First-principles data

HSE06 gives a Ni substitutional on Ce (Ni_Ce) in cubic ceria (remark: less sure for a partly filled d or f shell; r2SCAN misplaces the host's 4f levels; an unsure finite-size correction; the host's gap may be too narrow; this method missed its lab check) an ε(5+/6+) − Ev of 0.58 eV and an Ec − ε(5+/6+) of 3.05 eV.

HSE06 on r2SCAN geometries gives an O atom (bonded to 1 Ga and 2 Zn; 2.66 Å from the defect) at interstitial H (charge -1; as H on metal; nearest metals Ga at 1.6 Å, Zn at 2.2 Å, Zn at 2.8 Å, Ga at 2.9 Å and Ga at 3.0 Å) in a-Ga-Zn-O (cation ratio Ga:Zn = 5:1) (remark: such values missed their lab check; a learned potential made the glass; usually not the lowest form at this charge) a ¹⁷O quadrupole coupling constant (C_Q) of 5.77 MHz.

r2SCAN+rVV10 gives the reaction H2(g) + Cl* → H* + HCl(g) (exchange with a surface group; the molecule's H atom bonds to the surface group's Cl atom, and the rest of the molecule stays on the surface) at a surface In atom on otherwise clean InP(111)A-2×2 (a neighbouring P bears H, 1.80 nm² cell) (remark: the saddle covers only part of the step) a zero-point correction to the activation barrier, from the start of the path of -0.01 eV and a zero-point vibrational contribution to the energy of the activated complex, relative to the separated reactants of 0.05 eV.

HSE06 gives the C–vacancy complex (C_B–V_N) in h-boron nitride (#194) (at the measured lattice, charge +1, spin 1/2, about C2v symmetry, nucleus: N with 1 C at 1.32 Å and 2 B at 1.48 to 1.50 Å, 1.32 Å from the atom with the most spin, mean of 2 alike) a p-orbital spin population in the atom's PAW sphere of 0.009 electrons.

PBEsol ΔSCF on r2SCAN+rVV10 geometries gives a Si atom (in SiH; bonded to H, and to 3 Ir of the surface) of the adsorbed product of the step SiH3* → SiH2* + H* (earlier: SiH4 dissociates at its bond to H) on adsorbate-free Ir(111) (at a coverage of 0.98/nm²) (remark: its lab check passed, but had no case like this; one H had left the Si atom beforehand, which the equation doesn't show; the product may have lower forms) a BE(Si 2p3/2) relative to the Fermi edge with single-line experimental calibration of 99.72 eV.

HSE06 predicts that the Al–H complex (Al_Si–Hᵢ) in hafnium silicate (#141) (charge +1, spin 1/2, about C1 symmetry, nucleus: Hf with 8 O at 2.05 to 2.31 Å, 2.2 Å from the atom with the most spin) has a N↑ − N↓ in the atom's Voronoi cell of -0.009 electrons, a p-orbital spin population in the atom's PAW sphere of -0.001 electrons and a d-projected spin magnetization within the atom's PAW sphere of -0.009 electrons.

r2SCAN+rVV10 on r2SCAN geometries gives a single interstitial Ge atom in a-Si₄O₅N₂ (net charge 0, mean of the cells) (remark: not checked against measurements; a learned potential made the glass) an energy barrier to migrate 10 Å from the most stable site of 3.51 eV.

ωB97X-D3(BJ) gives vapor-phase SiCl₂ insertion into a bond of B(CH₃)₃ producing CH₃B(CH₃)SiCl₂CH₃ a r(B···C) in the product (cleaved bond) of 3.33 angstrom, a Mayer bond order between the formerly bonded B and C atoms in the product of 0.00, a B-Si distance in the product (new bond) of 2.02 angstrom, a Mayer bond index for the B-Si bond formed in the product of 0.90, a Si-C distance in the product (new bond) of 1.85 angstrom and a Mayer bond index for the Si-C bond formed in the product of 1.17.

RPBE predicts that interfacial Ca at coincident Cu(111)/Ru(0001) (one impurity atom per 0.72 nm², near-coincidence match of 13:12 surface cells, in-plane rotation 16.1°, misfit accommodated by straining the ruthenium -2.7% and -2.7%) (remark: the same calculation in r2SCAN missed its lab check; an idealized interface, with no sites tried inside the Ru; the conductor would break within itself first) has a change in Griffith work of interfacial separation per solute atom (Rice-Wang, negative if embrittling), solute on the ruthenium fracture surface of -1.90 eV.

LAK ΔSCF on r2SCAN geometries predicts that a Ga atom (with a share of the trapped electrons; neighbours O at 1.89, 1.89 and 1.91 Å; nearest metal In at 2.58 Å; 3.81 Å from the defect) at an O vacancy holding one H (charge -1; as H on metal; the missing O was bonded to 3 Ga; nearest metals Ga at 1.7 Å, Ga at 1.8 Å, Ga at 2.2 Å, In at 3.2 Å and Ga at 3.4 Å) in a-In-Ga-O (cation ratio In:Ga = 1:5) (remark: not checked against measurements; a learned potential made the glass; metals trap two of the electrons, and in HSE06 such forms are almost never as stable as charge +1; without the cell's charged background, about 0.2 eV higher per unit of positive charge) has a core-electron binding energy shift ΔCEBE of Ga 2p from the Ga mean in the defect-free film of -1.01 eV.

harmonic transition-state theory on optB88-vdW//rev-vdW-DF2 predicts that the elementary step SiH₂I₂* → SiHI₂* + H* on the Cl-precovered (6.3 per nm²) Si-terminated PtSi(011) surface, axes b < a < c (simulation cell of 1.58 nm² in the surface plane) (remark: the same calculation in rev-vdW-DF2 missed its lab check on clean surfaces' barriers; the surface itself rearranges) has a decadic logarithm of the forward rate coefficient in s⁻¹ at 200 °C of -3.1, a decadic logarithm of the forward rate coefficient in s⁻¹ at 300 °C of -0.5, a decadic logarithm of the forward rate coefficient in s⁻¹ at 400 °C of 1.3, a log10(k_rev/s⁻¹) at 300 °C, per site at unit coverages of 3.4 and a decadic logarithm of the reactive sticking coefficient at 300 °C in the absence of blocking by the layer of -13.7.

r2SCAN predicts that an O atom (of a hydroxyl; neighbours In at 2.10 Å (which has 6 O), In at 2.26 Å (6 O), In at 2.32 Å (5 O); H at 0.975 Å; 0.98 Å from the defect) at two interstitial H from a split H2 (charge 0; as one H on metal and a hydroxyl; the metals nearest to either H are In at 1.9 Å, In at 2.0 Å, In at 2.5 Å, In at 2.6 Å and In at 2.7 Å) in amorphous In-Ga-Zn oxide (In:Ga:Zn = 10:1:1) (remark: not checked against measurements; a learned potential made the glass; with the core hole its sign may differ) has an initial-state contribution to the O 1s binding energy shift from the average over O atoms in the defect-free film of 0.93 eV and a ΔEB(O 1s, initial state) with respect to the same site in the defect-free cell of 1.91 eV.

r2SCAN gives an O atom (bonded to 2 Ga and 1 Zn at 1.83 to 1.94 Å) (the higher in coupling of 2 such) in a-Ga-Zn-O (cation ratio Ga:Zn = 2:1) (undefected host, quenched structure no. 3) (remark: such values missed their lab check; a learned potential made the glass) a ¹⁷O quadrupole coupling constant (C_Q) of 6.07 MHz and an electric field gradient asymmetry parameter of 0.87.

r2SCAN molecular dynamics predicts that the recoil ejection of Hf from the surface of fluorine-modified reconstructed m-HfO₂(001), with O replaced by 2 F (0.9 per 100 Å²) (0 K, 1.06 nm² cell, Hf kicked outward along the normal, 5 Hf-O and 1 Hf-F bonds to the surface, 1.20 Å below the topmost atom) (remark: not checked against measurements) has an estimated outward kinetic energy of the ejected HfFO₂ after a recoil of 18.36 eV of 1.09 eV, an estimated outward kinetic energy of the ejected HfFO₂ after a recoil of 21.25 eV of 4.35 eV and an estimated outward kinetic energy of the ejected HfFO₂ after a recoil of 35.02 eV of 14.40 eV.

harmonic transition-state theory on rev-vdW-DF2 predicts that the reaction Ti(N(CH3)2)2Cl2* + H* → Ti(N(CH3)2)2Cl* + HCl* on Si/Ti-terminated C54-TiSi2(131) (axes a < b < c) (remark: this method missed its lab check on barriers; a reactant or product has no intact minimum) has a log10 of the forward rate coefficient in s⁻¹ per surface site at 200 °C, for unit coverages of the reactants of -1.4, a log10 of the forward rate coefficient in s⁻¹ per surface site at 300 °C, for unit coverages of the reactants of 1.5 and a log10 of the forward rate coefficient in s⁻¹ per surface site at 400 °C, for unit coverages of the reactants of 3.5.

r2SCAN predicts that Hf₀.₅Zr₀.₅O₂:(Al,Cl) in the polar Pca2₁ phase, 6.25% cation-site Al and 3.12% anion-site Cl (stress-free, Hf₁₅Zr₁₅Al₂O₆₂Cl₂ SQS supercell, one configuration) has a mean strain-clamped static permittivity, electronic plus ionic of 24.8, an εa at fixed strain (static, long axis) of 19.3, a b-axis static k value at fixed strain of 26.7 and a clamped static relative permittivity along the polar axis c of 28.4.

PBEsol gives nickel (#225) ((001)[110] shear loading, all other σij = 0) (remark: past the first instability in PBEsol) a minimum eigenvalue of the acoustic tensor at 17.5% shear strain of -16.8 GPa and a minimum eigenvalue of the acoustic tensor at 21% shear strain of -29.9 GPa.

LDA predicts that Ruddlesden-Popper Ba5Zr4O13 (stress-free, space group C2/c, the ideal Ruddlesden-Popper cell's axes a ≤ b) (remark: the same calculation in PBEsol on the r2SCAN+rVV10 structure missed its lab check; its symmetry isn't settled) has an ε∞,aa of 4.79, an optical dielectric constant along the b axis of 4.79 and an optical-frequency dielectric constant for E ∥ c of 4.80.

rev-vdW-DF2 predicts that SiH2I2 adsorbed on Si-terminated tetragonal WSi2(112) precovered with 9.6 CO per nm² (1.24 nm² cell) (remark: the surface itself rearranges; the layer rearranges into a lower form than its reference; an adsorbed state may be short-lived; the layer has a lower arrangement that the search missed; the search may have missed a lower arrangement of the layer; may include a further rebuilding of the surface; the layer is metastable) has a minimum adsorbate–surface I–Si distance of 3.04 angstrom, a longest I-Si bond length in the adsorbate of 2.51 angstrom and a longest Si-H bond length in the adsorbate of 1.49 angstrom.

rev-vdW-DF2 gives the TS for inward diffusion of H at Si-terminated Mo₃Si(110) (the weakest-bound atom of a 10.3 H atoms/nm² adlayer (7 per cell), others kept on the surface, between its most stable site within 2.15 Å below the surface and that 2.15–4.3 Å deep) a lower frequency of the two H modes orthogonal to the reaction coordinate in a rigid host of 1471 cm^-1 and a higher of the two H vibrational frequencies perpendicular to the path (host atoms fixed) of 1890 cm^-1.

PBEsol ΔSCF on r2SCAN+rVV10 geometries gives a Ti atom (in Cl3Ti; bonded to 3 Cl, and to 2 Ge of the surface) of the adsorbed product of the step TiCl4 → TiCl3* + Cl* on clean Ge(100)-p(2×2) with buckled dimers (at a coverage of 0.78/nm²) (remark: not checked against measurements; the product may have lower forms; less sure, as electrons probably drifted into a level that the hole pulls down; less sure for a transition metal in a compound) a Ti 2p3/2 BE shift from Ti with 4 bonded Cl neighbors in TiCl₄ vapor of -4.24 eV.

ωB97M-V//ωB97X-D3(BJ) gives WOF₄ + CH₃OH → W(CH₃O)(OH)F₄ (addition, gas phase) (remark: not checked against measurements) a Gibbs free energy change for the reaction at 100 °C and 1 bar of 4.5 kJ mol⁻¹, a Gibbs free energy change for the reaction at 200 °C and 1 bar of 20.3 kJ mol⁻¹ and a Gibbs free energy change for the reaction at 300 °C and 1 bar of 35.8 kJ mol⁻¹.

r2SCAN on HSE06 geometries gives Mg on C's site next to Si on C's site in C (Fd-3m) (charge -1, spin 1/2, about Cs symmetry, nucleus: C with 3 C at 1.45 to 1.53 Å and 1 Mg at 1.83 Å, 2.3 Å from the atom with the most spin) (remark: in a test radical the isotropic part was over 25% off the all-electron value) a ¹³C Fermi contact term a of 129 MHz and a dipolar ¹³C hyperfine coupling constant T (A∥ = a_iso + 2T) of 36.0 MHz.

r2SCAN ΔSCF predicts that a Rh substitutional on Ga (Rh_Ga) in wurtzite gallium nitride (#186) (charge +2, atom: Ga with 4 N at 1.92 to 2.02 Å, 3.2 Å from the defect) (remark: such values missed their lab check, which had only other elements) has a Ga 2p core-level shift relative to the perfect crystal of 0.83 eV, an initial-state term of ΔEB(Ga 2p) (defective minus perfect crystal) of 0.92 eV and a final-state term of the Ga 2p CLS (referenced to the defect-free bulk) of -0.09 eV.